| Compound | Method | Remark | Log10 of the desorption rate constant in s⁻¹ (200 °C) | Log10 of the desorption rate constant in s⁻¹ (300 °C) | Log10 of the desorption rate constant in s⁻¹ (400 °C) |
|---|---|---|---|---|---|
| (CH3)3CNH2 adsorbed on Mo(111) | detailed balance with unit sticking on RPBE//rev-vdW-DF2 | the same calculation in rev-vdW-DF2 missed its lab check on binding energies | 11.3 | 12.2 | 12.8 |